{"compound": "Te + Ta system (two neutral atoms in free space)", "system": "lowest state found, impact parameter b = 0, vs. Ecm", "method": "scalar-relativistic Hartree-Fock", "remark": "not checked against measurements", "minimum interatomic separation R_min in a collision at 300 eV [Å]": 1.000, "minimum interatomic separation R_min in a collision at 1000 eV [Å]": 0.745, "minimum interatomic separation R_min in a collision at 3000 eV [Å]": 0.549}
{"compound": "bare Si(100) p(2×2) surface with tilted dimers", "system": "surface Si atom (bonded to 3 Si, and to Al of the adsorbate; 0.4 Å below the adsorbate-free surface's top heavy atom) beside intact adsorbed AlCl3, at a coverage of 0.85/nm²", "method": "r2SCAN on r2SCAN+rVV10 geometries", "net Bader charge of the silicon atom in the ground state [e]": -0.47, "Bader atomic charge q(Si) in the core-hole final state, hole charge counted [e]": -1.59}
{"compound": "gaseous ZnPh2", "system": "name: diphenylzinc", "method": "binary-encounter-Bethe (BEB) theory on Hartree-Fock orbitals with an ωB97M-V threshold", "remark": "not checked against measurements", "σ_ion (total, electron impact, 70 eV) [Å²]": 27.9, "σ_ion (total, electron impact, 100 eV) [Å²]": 27.1, "σ_ion (total, electron impact, 200 eV) [Å²]": 21.8, "σ_ion (total, electron impact, 500 eV) [Å²]": 13.1, "σ_ion (total, electron impact, 1000 eV) [Å²]": 8.04}
{"compound": "corundum (Al2O3)", "system": "Mn on the Al site (MnAl), net charge: -1, number of unpaired electrons: 5", "method": "r²SCAN", "distance of the manganese atom from its nominal lattice position [Å]": 0.19}
{"compound": "hydroxylated (-111) surface of monoclinic ZrO2 with 4.5 bridging OH groups per nm²", "system": "O atom (bonded to C; one of 5 alike) of intact adsorbed Mo(CO)6, at a coverage of 0.75/nm²", "method": "HSE06 ΔSCF on r2SCAN+rVV10 geometries", "remark": "not checked against measurements", "core-level O 1s binding-energy shift (relative to O bonded to C in gaseous hexacarbonylmolybdenum) [eV]": -0.53}
{"compound": "a-InGaZnO4", "system": "O atom (of a hydroxyl; neighbours Ga at 1.89 Å (which has 4 O), In at 2.25 Å (6 O); H at 0.987 Å; 0.99 Å from the defect) at interstitial H (charge -1; as a hydroxyl; nearest metals Ga at 2.5 Å, Ga at 2.7 Å, In at 2.8 Å, Ga at 3.2 Å and Zn at 3.2 Å)", "method": "HSE06 ΔSCF on r2SCAN geometries", "remark": "a learned potential made the glass; it may ionize in a larger cell; metals trap two of the electrons, and in HSE06 such forms are almost never as stable as charge +1; includes a lasting rearrangement of the glass; without the cell's charged background, about 0.2 eV higher per unit of positive charge", "O 1s BE shift vs. mean O BE of the defect-free film [eV]": 1.23}
{"compound": "amorphous multicomponent oxide with In, Ga and Zn cations in a mole ratio of 1:3:6", "system": "O atom (bonded to 1 In, 1 Ga and 1 Zn; to 1 Ga and 2 Zn without the defect; 3.73 Å from the defect) at an O vacancy (charge +2; the missing O was bonded to 1 Ga and 3 Zn; nearest metals Zn at 2.0 Å, Zn at 2.5 Å, Zn at 2.7 Å, Ga at 2.8 Å and Ga at 3.1 Å)", "method": "LAK on r2SCAN geometries", "remark": "such values missed their lab check; a learned potential made the glass; includes a lasting rearrangement of the glass", "nuclear quadrupole coupling constant C_Q of ¹⁷O [MHz]": 3.69}
{"compound": "gas-phase reaction ZrCp2Cl2 + H2O → ZrCp2Cl(OH) + HCl", "method": "r2SCAN-D4//PBE0-D3(BJ)", "remark": "not checked against measurements", "reaction enthalpy change, ΔH_rxn (298 K) [kJ mol⁻¹]": 46.1}
{"compound": "β-Si3N4(0001) with 6.0 NH2 and 6.0 NH per nm²", "system": "F atom (in F4H2MoN; bonded to Mo) of the adsorbed product of the step N-MoF5* + NH3 → N-MoF4(NH2)* + HF (earlier: MoF6 binds at N-H and loses F as HF), coverage 0.67 per nm²", "method": "r2SCAN ΔSCF on r2SCAN+rVV10 geometries", "remark": "not checked against measurements; the product may have lower forms; less sure, as electrons probably drifted into a level that the hole pulls down", "EB(F 1s) − EB(F 1s, F bonded to Mo in MoF6 gas) [eV]": -6.20, "final-state contribution to the F 1s core-level shift relative to F bonded to Mo in gas-phase MoF6 [eV]": -1.11}
{"compound": "the gas-phase dissociative ionization e⁻ + HCOF → HCO + F⁺ + 2 e⁻", "method": "CCSD(T)//ωB97X-D3(BJ)", "remark": "not checked against measurements", "thermochemical threshold at 0 K [eV]": 22.44}
{"compound": "gas-phase reaction BH2N(C(CH3)(NCH(CH3)2))(CH(CH3)2) → BH2N(C(CH3)(NCHCH3))(CH(CH3)2) + CH3", "method": "PBE0-D3(BJ)", "remark": "not checked against measurements", "molar enthalpy of reaction at 298 K [kJ mol⁻¹]": 306.4, "reaction entropy ΔS at T = 298 K and p = 1 bar [J/(mol K)]": 169}
{"compound": "wurtzite AlN with Mg on 18.8% of the cation sites and compensating vacancies on 6.25% of the N sites", "system": "stress-free, one quasi-random Al39Mg9N45 cell", "method": "r2SCAN+rVV10", "mean net Bader charge of Al [e]": 2.49, "mean net Bader charge of Mg [e]": 1.67, "mean net Bader charge of N [e]": -2.49}
{"compound": "non-crystalline SiO2 with 4.1 surface OH groups per square nanometer", "system": "reaction O-H* + Hf(NMe2)4 → O-Hf(NMe2)3* + HNMe2 (Hf(NMe2)4 = tetrakis(dimethylamido)hafnium) at a full inhibitor layer of butanoic acid (bound by nPrCOOH + OH* → C4H7O2* + H2O; 3.4 per nm²), less one molecule per cell,, at a gas pressure of 10 Pa, in a 1.45 nm² simulation cell", "method": "transition-state theory on rev-vdW-DF2//r2SCAN+rVV10", "remark": "not checked against measurements; from a constrained structure, not a true saddle; one patch of a glass that a learned potential made; the slab has a lower form; the true top may be higher; with estimated vibrations", "log₁₀ of the net reaction rate per surface site (s⁻¹) at 150 °C, side reactions ignored": 0.3, "log₁₀ of the net reaction rate per surface site (s⁻¹) at 250 °C, side reactions ignored": -0.8, "log₁₀ of the net reaction rate per surface site (s⁻¹) at 350 °C, side reactions ignored": -1.5}
{"compound": "bare Mo(110)", "system": "MoCl5 adsorbed on a full inhibitor layer of acetylacetone (enol) (bound by Hacac → C5H7O2* + ½ H2; 3.3 per nm²), less one molecule per cell,, 1.54 nm² cell, gas at 10 Pa", "method": "transition-state theory on optB88-vdW//r2SCAN+rVV10", "remark": "not checked against measurements; with estimated vibrations", "log10 θeq of the intact molecule at 400 °C, neglecting reactions": 0.0}
{"compound": "CHCCHCHC* → CCHCHC* + CH* on TiSi2(021) (C49, Si-term., a < c < b)", "method": "rev-vdW-DF2", "remark": "not checked against measurements", "reaction energy for separately adsorbed reactants and products [eV]": -0.07}
{"compound": "heavily doped SiGe (F-43m) with 1.56% substitution of Ge by Tl ([Tl] = 3.7×10²⁰ cm⁻³)", "system": "atomically ordered alloy, neutral dopants on a regular lattice, r2SCAN cell of the dopant-free crystal, SOC off", "method": "r²SCAN", "remark": "not checked against measurements", "band velocity renormalization v/v_undoped at the Fermi surface (corrected for Brillouin-zone folding)": 0.93, "retained spectral weight (unfolded band, Fermi surface) [%]": 78, "Tl character of the band at the Fermi surface [%]": 6.4, "percentage contribution of the replaced atom to the undoped band at the Fermi level [%]": 0.9}
{"compound": "Cd + Re system (two neutral atoms in free space)", "system": "lowest state found, impact parameter b = 0, vs. Ecm", "method": "scalar-relativistic CCSD(T)", "remark": "not checked against measurements; lacks spin-orbit coupling, which matters here", "minimum interatomic separation R_min in a collision at 3 eV [Å]": 2.163, "minimum interatomic separation R_min in a collision at 10 eV [Å]": 1.843, "minimum interatomic separation R_min in a collision at 30 eV [Å]": 1.545, "minimum interatomic separation R_min in a collision at 100 eV [Å]": 1.232}
{"compound": "PF2 on Si-terminated CoSi2(111)", "method": "RPBE//rev-vdW-DF2", "remark": "the same calculation in rev-vdW-DF2 missed its lab check", "formation energy relative to HF(g), PH3(g) and H2(g) [eV]": -0.73}
{"compound": "2V_S (adjacent, on opposite sides of the layer) in free-standing monolayer 1T-HfS2", "method": "HSE06", "remark": "a carrier spreads over the cell; such sites, shapes and spins missed their lab check", "total spin magnetization for charge state +1 [Bohr magnetons]": 1}
{"compound": "amorphous Ga2O3", "system": "Ga atom (with a share of the trapped electrons; neighbours O at 1.89, 1.89 and 1.92 Å; nearest metal Ga at 2.44 Å; 2.37 Å from the defect) at interstitial H (charge -1; as a hydroxyl; nearest metals Ga at 2.4 Å, Ga at 2.5 Å, Ga at 2.5 Å, Ga at 2.6 Å and Ga at 2.7 Å)", "method": "LAK on r2SCAN geometries", "remark": "such values missed their lab check; a learned potential made the glass; metals trap two of the electrons, and in HSE06 such forms are almost never as stable as charge +1; includes a lasting rearrangement of the glass", "⁷¹Ga quadrupolar coupling constant C_Q [MHz]": -33.3, "EFG asymmetry parameter η": 0.30}
{"compound": "B3 AlAs", "system": "Cl on the As site (ClAs)", "method": "r2SCAN with HSE06 band edges", "zero-phonon line energy E_ZPL for capture of a hole by the defect with charge 0 [eV]": 1.40, "Franck-Condon shift dFC for capture of a hole by a center of charge 0 [eV]": 1.05, "average phonon energy ⟨ħω⟩ for hole trapping at a defect of charge 0 [meV]": 23, "Huang–Rhys factor (lower bound) for hole capture in the 0 charge state": 46.6, "classical hole capture barrier from the configuration coordinate diagram (initial charge 0) [eV]": 0.03}
{"compound": "non-crystalline HfO2 with 6.7 surface OH groups per square nanometer", "system": "reaction O-H* + RuO4 → O-RuO3(OH)*, 1.19 nm² supercell", "method": "HSE06-D3(BJ)//r2SCAN+rVV10", "remark": "not checked against measurements; one patch of a glass that a learned potential made", "energy change of reaction from isolated reactants to adsorbed products [eV]": 0.31}
{"compound": "gas-phase reaction e + TiCl(NH2)3 → Ti(NH2)3 + Cl⁺ + 2e", "method": "B2GP-PLYP-D3(BJ)//ωB97X-D3(BJ)", "remark": "not checked against measurements", "thermochemical threshold at 0 K [eV]": 17.52}
{"compound": "CNH adsorbed at the Si-terminated (011) face of MnP-structured RhSi, with axes b < a < c", "method": "rev-vdW-DF2", "remark": "this method missed its lab check", "formation energy relative to CH4(g), NH3(g) and H2(g) [eV]": 2.20}
{"compound": "Pd2Si", "space_group": "P-62m", "method": "RPBE on rescaled r2SCAN geometries", "bulk density of states at the Fermi energy [states/(eV atom)]": 0.212}
{"compound": "gaseous Cu(OiPr)", "system": "name: isopropoxocopper", "method": "B2GP-PLYP-D3(BJ)//ωB97X-D3(BJ)", "remark": "not checked against measurements", "vertical IP [eV]": 8.49, "adiabatic ionization energy (AIE) [eV]": 8.30, "vertical electron affinity EA_v [eV]": 0.96, "adiabatic EA [eV]": 1.02, "anion VDE [eV]": 1.14}
{"compound": "SiC", "space_group": "No. 216", "system": "vacancy-type Frank partial dislocation, (111) stacking fault bounded by 1/3⟨111⟩ partials running along ⟨110⟩, minimum-energy core found, arrayed dipoles with a core-to-core spacing of 13 Å", "method": "HSE06 on r2SCAN geometries", "remark": "not checked against measurements; the cell has little or no gap, so it may not be converged; a split core, whose energy depends on the cell", "average line energy of the C- and Si-terminated dislocation cores, sum of core, elastic strain and fault terms [eV/Å]": 2.355}
{"compound": "2H-MoSe2", "system": "Ti on the Mo site (TiMo)", "method": "G0W0@r2SCAN + r2SCAN+rVV10 relaxation energies", "remark": "less sure for a partly filled d or f shell; not converged with the cell's size; not checked against measurements", "(2-/-) charge transition level above the VBM [eV]": 0.73}
{"compound": "bare SnO2 rutile (110) surface", "system": "Cl atom (bonded to Sn of the surface) of the adsorbed product of the step MoO2Cl2 → MoO2Cl* + Cl*, at a coverage of 0.78/nm²", "method": "PBEsol ΔSCF on r2SCAN+rVV10 geometries", "remark": "not checked against measurements; the product may have lower forms", "EB(Cl 2p3/2) − EB(Cl 2p3/2, Cl bonded to Mo in MoO2Cl2 gas) [eV]": -2.50}
{"compound": "amorphous In-Ga-Zn oxide (In:Ga:Zn = 5:1:6)", "system": "Ga atom (neighbours O at 1.86, 1.86 and 1.87 Å; H at 1.59 Å; nearest metal In at 3.06 Å; 1.59 Å from the defect) at an O vacancy holding one H (charge -1; as H on metal; the missing O was bonded to 1 In, 1 Ga and 1 Zn; nearest metals Ga at 1.6 Å, In at 2.2 Å, Zn at 2.9 Å, In at 3.3 Å and In at 3.5 Å)", "method": "r²SCAN", "remark": "such values missed their lab check; a learned potential made the glass; it may ionize in a larger cell; metals trap two of the electrons, and in HSE06 such forms are almost never as stable as charge +1", "⁷¹Ga quadrupolar coupling constant C_Q [MHz]": -15.6, "EFG asymmetry parameter η": 0.59}
{"compound": "gaseous AlMe2(acac)⁺", "system": "doublet, cation of: (acetylacetonato)dimethylaluminium", "method": "ωB97X-D3(BJ)", "zero-point energy [eV]": 5.022}
{"compound": "near-interfacial V_O in an amorphous Al2O3/InGaZnO4 bilayer, both layers amorphous", "system": "2.4 Å from interface 1 on the amorphous InGaZnO4 side", "method": "r²SCAN", "remark": "one site in one model; shallow levels aren't counted; a nearby site is lower; a lower state of another sort isn't counted; a lower structure may be missing", "stable charge q between the valence and conduction band edges of a-InGaZnO4 [e]": 2}